Simulation summary

formula; space group; system; functional; remark; result
non-crystalline In-Zn oxide of metal composition In:Zn = 5:1; -; "In atom (neighbours O at 2.07, 2.15, 2.19, 2.29 and 2.42 Å; H at 1.91 Å; nearest metal In at 3.22 Å; 1.91 Å from the defect) at an O vacancy holding one H (charge -1; as H on metal; the missing O was bonded to 3 In; nearest metals In at 1.8 Å, In at 2.1 Å, In at 2.4 Å, In at 3.4 Å and In at 3.6 Å)"; r2SCAN; "not checked against measurements; a learned potential made the glass; it may ionize in a larger cell; metals trap two of the electrons, and in HSE06 such forms are almost never as stable as charge +1; without the cell's charged background, about 0.2 eV higher per unit of positive charge; with the core hole its sign may differ"; "ΔEB(In 1s, initial state) with respect to the pristine-film In average 0.32 eV; In 1s binding energy shift in the initial-state approximation, relative to the same atom without the defect 0.41 eV"
rutile SnO2; -; Os substituting for Sn, in its lowest form at each charge; r2SCAN; "the supercell may bias an open shell's anisotropy; not checked against measurements"; "lowest diagonal component of the elastic dipole tensor in its principal axes, for charge state +1 and a Fermi level at the valence band edge (positive if it swells the crystal) -8.0 eV; intermediate principal value of the elastic dipole tensor (positive = expansive) for charge state +1, Fermi level at the VBM -5.5 eV; largest principal value of the elastic dipole tensor in charge state +1 with the Fermi level at the VBM (positive for lattice expansion) -3.2 eV"
step AlH(CH3)* → AlH* + CH3* on the θ phase of CuAl2, (101) facet, Al/Cu-terminated; -; -; r2SCAN+rVV10//rev-vdW-DF2; the same calculation in rev-vdW-DF2 missed its lab check; intrinsic activation energy of the surface step, from the adsorbed reactant 0.63 eV
amorphous Ga-Zn oxide (Ga:Zn = 1:2); -; "Ga atom (with a share of the trapped electrons; neighbours O at 1.88, 1.90 and 1.91 Å; nearest metal Zn at 2.42 Å; 4.68 Å from the defect) at interstitial H (charge -1; as a hydroxyl; nearest metals Ga at 2.5 Å, Zn at 2.6 Å, Zn at 2.7 Å, Zn at 2.8 Å and Ga at 2.8 Å)"; r2SCAN; "such values missed their lab check; a learned potential made the glass; metals trap two of the electrons, and in HSE06 such forms are almost never as stable as charge +1"; "⁷¹Ga QCC (C_Q) -12.2 MHz; ηQ 0.61"
Mo_3 on hydroxylated monoclinic HfO2(-111), terminal OH density 2.3 nm⁻², bridging OH density 2.3 nm⁻²; -; lowest form found, unreacted with the surface; r2SCAN+rVV10; "this method missed its lab check; the intact adatom is only metastable"; "average adatom–adatom binding energy per atom of the cluster, isolated-adatom reference (positive = attractive) 1.61 eV; E_detach (one atom to an isolated adatom) 2.43 eV"
corundum (Al2O3); -; Ta substituting for Al, net spin 0 μB at charge +2 and 1 μB at charge +1; r2SCAN; -; "ΔQ in the one-dimensional configuration coordinate diagram (+2/+1) 1.22 amu^½ Å; largest shift in atomic position between the relaxed +2 and +1 charge states 0.11 Å"
aqueous oxidation of the Si-Si bond of SiF3-SiF3 (a cluster model of silicon) by peracetic acid; -; 3 further explicit waters, etchant at 1 mol/L, multistep oxidation; PBE0-D3(BJ)/SMD//B3LYP-D4; "this method missed its lab check; the change with temperature is unreliable"; log10 of the per-bond transition state theory rate in s⁻¹ at 80 °C in 1 M etchant 9.2
dried amorphous SiO2, with strained, exposed Si and 1.4 free OH per nm²; -; "reaction O-H* + Si2Cl6 → O-Si(SiCl3)Cl2* + HCl (first ligand exchange; SiCl3 = trichlorosilyl), 1.45 nm² cell"; r2SCAN+rVV10; one patch of a glass that a learned potential made; newly formed Si–O bond distance in the final state 1.61 Å
Si30B8O72 model of borosilicate glass with four B for every 15 Si; -; reaction Si-O + NH3 → Si-NH2 + H-O of one molecule with one Si-O bond, at the bond with the lowest transition state found; PBE0-D3(BJ) on r2SCAN+rVV10 geometries; "barely checked against measurements; the glass is a bond-switching model; probably about 0.2 eV too low, to judge by coupled cluster on molecules"; activation energy relative to the molecule's lowest-energy state next to the bond 0.57 eV
a-Ta3N5; -; reaction Ta-N + NH3 → Ta-NH2 + H-N of one molecule with one Ta-N bond, at the bond with the lowest transition state found; rev-vdW-DF2 on r2SCAN+rVV10 geometries; "barely checked against measurements; a learned potential made the glass; probably about 0.2 eV too low, to judge by coupled cluster on molecules; the search is unsure in glasses with a metal; the molecule may have easier ways to react; the attacked bond doesn't fully break; includes the molecule's move from another atom, where it may react more easily"; activation energy relative to the molecule's lowest-energy state next to the bond 0.54 eV
amorphous Ga-Zn oxide (Ga:Zn = 5:1); -; "Ga atom (bonded to 4 O; 2.98 Å from the defect) at an O vacancy (charge 0; the missing O was bonded to 3 Ga; nearest metals Ga at 1.3 Å, Ga at 1.4 Å, Ga at 3.0 Å, Ga at 3.2 Å and Ga at 3.5 Å)"; r2SCAN; "not checked against measurements; a learned potential made the glass; includes a lasting rearrangement of the glass; with the core hole its sign may differ"; "ΔEB(Ga 1s, initial state) with respect to the pristine-film Ga average 0.71 eV; Ga 1s binding energy shift in the initial-state approximation, relative to the same atom without the defect 0.09 eV"
reaction Rh(EtCp)(chd)* + O* → Rh(cyclo[C(CHCH3)CHCHCHCH])(chd)* + OH* on Rh(211) precovered with 7.9 O per nm²; -; 1.78 nm² cell, chd: 1,3-cyclohexadiene; rev-vdW-DF2; the layer rearranges into a higher form than its reference, and a lower one may exist; "transition-state C–H bond length for the bond being broken 1.34 Å; H–O distance in the transition state, forming bond 1.21 Å; ν_imag of the transition state (magnitude, slab frozen) 1208 cm-1; net adsorbate charge at the transition state from Bader analysis 0.06 e; ZPE correction to the forward barrier -0.14 eV"
F adsorbed on clean Si(111)-2×2 (adatom and rest-atom structure), 3.9 atoms/nm²; -; removal of one surface atom as SiF(g), 1.53 nm² cell; r2SCAN+rVV10; "not checked against measurements; an upper bound"; ΔE_rem (minimum over sites found, any ligands supplied by the surface) 4.40 eV
RuAl(001)/PbTiO3(001)/RuAl(001) capacitor (P4mm film, Ru-terminated electrodes) under short-circuit boundary conditions; -; 16 cation planes thick, ending in TiO2 below and PbO above, CsCl-type RuAl strained to fit the film, abrupt single-domain model; r2SCAN+rVV10; not checked against measurements; "algebraically smaller principal strain of the electrode made commensurate with the film (compression negative) -8.0 %; higher principal epitaxial strain of the electrode on the film (tensile positive) -8.0 %"
non-crystalline In-Zn oxide of metal composition In:Zn = 2:1; -; O atom (bonded to 3 In and 1 Zn at 2.02 to 2.19 Å), defect-free, quenched sample 6; r2SCAN; "such values missed their lab check; a learned potential made the glass; the sign means little, as η is near 1"; "¹⁷O quadrupolar coupling constant C_Q -1.68 MHz; ηQ 0.90"
rutile GeO2; -; complex of Al substituting for Ge and Ga substituting for Ge, charge -1, spin 1/2, about Cs symmetry, nucleus: O with 3 Ge at 1.89 to 1.90 Å, 2.64 Å from the atom with the most spin, mean of 2 alike; r2SCAN on HSE06 geometries; -; "¹⁷O quadrupolar coupling constant CQ 7.31 MHz; spin density integrated over the atom's Voronoi cell 0.030 electrons"
Ru(chd)(CO)3 adsorbed on Ru(10-15) precovered with 11.8 H per nm²; -; 1.69 nm² cell, chd: 1,3-cyclohexadiene; rev-vdW-DF2; an adsorbed state may be short-lived; "minimum Ru-Ru bond length between adsorbate and surface 2.71 Å; shortest C–Ru bond length between adsorbate and surface 2.01 Å; shortest O–Ru bond length between adsorbate and surface 2.18 Å; max. Ru-C bond length (adsorbate) 2.29 Å; d_max(C-C) within the adsorbate 1.53 Å; max. C-O bond length (adsorbate) 1.32 Å"
ZnO; -; complex of N substituting for O and S substituting for O, charge 0, spin 1/2, about Cs symmetry, nucleus: Zn with 3 O at 1.96 Å and 1 S at 2.29 Å, 5.22 Å from the atom with the most spin; r2SCAN on HSE06 geometries; the isotropic part lacks core polarization; "isotropic hyperfine coupling constant of ⁶⁷Zn 1.39 MHz; ⁶⁷Zn dipolar hyperfine coupling T (A∥ = a_iso + 2T) 1.68 MHz"
TaN; P-62m; bound Ar–vacancy pair, with the vacancy on the N site,; r2SCAN; "not checked against measurements; the small cell strains the interstitial, raising its energy"; "log10 of the vacancy concentration per host atom required to trap 50% of the Ar at 100 °C -29.7; log10 of the vacancy concentration per host atom required to trap 50% of the Ar at 400 °C -16.8; log10 of the vacancy concentration per host atom required to trap 50% of the Ar at 800 °C -10.8"
wurtzite BeO; -; vacancy on the Be sublattice, charge -2; r2SCAN + T-matrix; "not checked against measurements; the defect's scattering is probably a little low; a charged defect's resonance can depend on the cell's size; a lower structure may have been missed; this charge state may not be the stable one"; frequency of the lowest phonon-scattering resonance, sharp or broad, determined from scattering phase shifts 9.8 THz
free-standing (111)-cut slab of Pbca TiO2 (brookite) containing 4 layers of metal atoms; -; indexed on a 9.2 × 5.4 × 5.1 Å cell, with 4 HF taken up on each face per 74 Å² cell; r2SCAN+rVV10; "not checked against measurements; sensitive to the arrangement of H"; "magnitude of the vacuum potential step across the slab 0.01 eV; IP − IP_bare (each from the bulk valence band edge and averaged over both faces) 0.52 eV"
4H-SiC; -; complex of As substituting for Si and Ti substituting for Si, 4H polytype, charge 0, spin 1/2, on the hexagonal site of Si and the quasi-cubic site of Si, about Cs symmetry, nucleus: As with 4 C at 1.89 to 1.94 Å, part of the defect, 3.2 Å from the atom with the most spin; DD-PBE0 on HSE06 geometries; the isotropic part lacks core polarization; "⁷⁵As isotropic hfcc 333 MHz; ⁷⁵As anisotropic hyperfine constant b (A∥ = a + 2b) 5.96 MHz"
gaseous GaMe2(AsH3); -; name: (arsine)dimethylgallium; G0W0@ωB97X-D3(BJ)//ωB97X-D3(BJ); not checked against measurements; "BE of occupied level 13 (levels counted from the highest, degeneracies grouped) 21.5 eV; BE of occupied level 14 (levels counted from the highest, degeneracies grouped) 24.8 eV"
gaseous In(NMe3); -; name: (trimethylamine)indium; binary-encounter-Bethe (BEB) theory on G0W0 levels//ωB97X-D3(BJ); not checked against measurements; "total electron ionization cross section at 8 eV 2.26 Å²; total electron ionization cross section at 10 eV 3.34 Å²; total electron ionization cross section at 12 eV 4.37 Å²; total electron ionization cross section at 15 eV 5.94 Å²; total electron ionization cross section at 20 eV 9.05 Å²; total electron ionization cross section at 30 eV 13.5 Å²"
a shorted capacitor of polar (Pca21) Hf0.5Zr0.5O2 (001) between W(110) electrodes; -; 8 cation planes thick, ordered alloy, bcc W strained to fit the film, abrupt single-domain model, polarization counted from cubic fluorite, with 1 O added for each outermost cation at its top interface, at the bottom electrode; TASK on r2SCAN+rVV10 geometries; "the same calculation in r2SCAN+rVV10 missed its lab check; includes any change in the interface's bonding"; change in electron Schottky barrier height on polarization reversal (P away from minus toward the electrode) -0.62 eV
[Sr(C10H12N2O8)(H2O)3]2- (solvent: water); -; "tricapped trigonal prismatic, singlet, ligand bound by 2 amine N and 4 carboxyl O; ligand, in any protonation state: ethylenediaminetetraacetate"; ωB97M-V/SMD//B3LYP-D4 with no outer waters; -; "smallest Wiberg bond index for carboxy O atoms bound to Sr 0.04; highest Sr–O(carboxyl) Wiberg bond order 0.06; Wiberg index of the strontium–amine nitrogen bond 0.04; smallest WBI between Sr and a coordinated water molecule 0.03; largest Sr–water Wiberg bond order 0.05"
(2×1)-O phase on Mo(110), with half a monolayer of O in threefold hollow sites; -; one impact of a neutral 35 eV Ar atom, incident along the normal, aimed at a point 0.1 Å from the highest Mo atom, on a line that passes 1.77 Å from O 1.1 Å above the top and 1.78 Å from O 1.1 Å above the top, slab at 0 K; r2SCAN molecular dynamics; "not checked against measurements; one trajectory, not a mean"; "post-relaxation number of broken bonds between the remaining slab atoms 2; number of bonds created between the surviving slab atoms after relaxation 2"
amorphous InGaZnO_x (In/Ga/Zn molar ratio 3/1/1); -; "Ga atom (neighbours O at 1.83, 1.88, 2.08 and 2.25 Å; H at 1.66 Å; nearest metal In at 3.09 Å; 1.66 Å from the defect) at an O vacancy holding one H (charge +1; as H on metal; the missing O was bonded to 2 In and 1 Ga; nearest metals Ga at 1.8 Å, In at 2.1 Å, In at 2.6 Å, In at 3.2 Å and In at 3.7 Å)"; LAK ΔSCF on r2SCAN geometries; "not checked against measurements; a learned potential made the glass; without the cell's charged background, about 0.2 eV higher per unit of positive charge"; Ga 2p binding energy relative to the average for gallium in the defect-free film 0.63 eV
the aqueous conversion of [Bi(C6H4O2)(OH)(H2O)2] (roughly square pyramidal, singlet, ligand bound by 2 phenolic O) to [Bi(C6H4O2)(OH)(H2O)] (seesaw, singlet, ligand bound by 2 phenolic O); -; "balanced by liquid water; ligand, in any protonation state: catecholate"; PBE0-D3(BJ)/SMD//B3LYP-D4 with no outer waters; not checked against measurements; ΔG⦵ at 25 °C -7.0 kJ mol⁻¹
zinc blende Zn0.67Mg0.33O with S on 2.08% of the anion sites; -; stress-free, one quasi-random Zn32Mg16O47S cell; r2SCAN+rVV10; the same calculation in HSE06 missed its lab check; computed energy band gap (counting any defect levels) 1.84 eV
a-InGaZnO4, bare surface; -; "band of the Ga-O stretch of O bonded to Al and Ga (mixed with the Al-O stretch of O bonded to Al and Ga; one mode per cell) at the reacting site after the step AlMe2* → AlMe* + Me* (earlier: AlMe3 monomer dissociates at its bond to Me), 1.2 nm² cell"; rev-vdW-DF2; "such values missed their lab check in r2SCAN+rVV10; one small patch, and a learned potential made the glass; the product may have lower forms"; vibrational frequency in the harmonic approximation 510 cm-1
Al,Nb co-doped antipolar orthorhombic Pbca HfO2 with 6.25% Al and 6.25% Nb on the cation sites; -; clamped to the polar phase's (001) plane at -2% biaxial strain, in its own lowest orientation, one quasi-random Hf28Al2Nb2O64 cell; HSE06 on r2SCAN+rVV10 geometries; not checked against measurements; "offset of the highest occupied level from that of the polar Pca2_1 film, aligned at the anions -0.07 eV; CBM position referenced to the CBM of the polar Pca21 film, using anion alignment -0.22 eV"